* Be4MgTe5 (P3m1, No. 156): r2SCAN+rVV10 magnetic moment 0.00 μB/atom
* B3Hf2 (Cmcm, No. 63), Ni interstitial defect (Ni_i): r²SCAN (remark: with one B atom pushed out of its site) volume that one added Ni atom takes up 16.4 Å³
* B4O7Pb (Pmn21, No. 31): r2SCAN, of the electrons alone, at long wavelengths refractive index 1.923, birefringence 0.008 [experiment: refractive index = 1.935 (at 589 nm, higher of two listed indices)]
* PuNi3-type Ni3Pr, (0001) surface plane: r²SCAN surface energy 1.21 J/m2
* Mn15Ni16Zn (Fm-3m, No. 225), (111) surface plane: r²SCAN surface energy 2.24 J/m2
* Ag3Sb4Te8 (P2/m, No. 10), (111) surface plane: r2SCAN+rVV10 (remark: perhaps lowered by a distortion) surface energy 0.17 J/m2
* Cu2Al2TeS3 (C2), interstitial Mg: the study of a defect (r2SCAN, against HSE06's band edges) defect's formation energy in mid-gap, under the growth that favours it 3.10 eV, interstitial's formation energy in mid-gap, from its element 1.06 eV
* Pd2Zn (Pnma): r²SCAN volume 14.3 Å³/atom
* Cu2Ga2Te3Se (C2), (11-1) surface: band alignment (HSE06, as a correction to r2SCAN+rVV10) limiting barrier from rutile TiO2 by HSE06 -3.07 eV, barrier for holes from rutile TiO2 by HSE06 -3.07 eV, barrier for electrons from rutile TiO2 by HSE06 at the most stable face 1.03 eV
* Ni3W (Pmmn, No. 59), (100) surface plane, spin polarisation off: PBEsol surface energy 2.73 J/m2
* NiSb3Zr5 (P63/mcm, No. 193), (21-30) surface plane, spin polarisation off: r²SCAN work function 4.01 eV
* Zn2Sn2Sb3P (C2): r2SCAN+rVV10 volume 28.6 Å³/atom
* HfSeTe (P3m1, No. 156): r2SCAN+D4 calculated least direct gap 0.97 eV
* Mn4Co3 (R-3): r²SCAN formation energy -0.15 eV/atom
* As4Sc5Te (Immm, No. 71), (105) surface plane: LDA work function 4.12 eV
* In4NdNi (Cmcm, No. 63): r²SCAN bulk modulus 75 GPa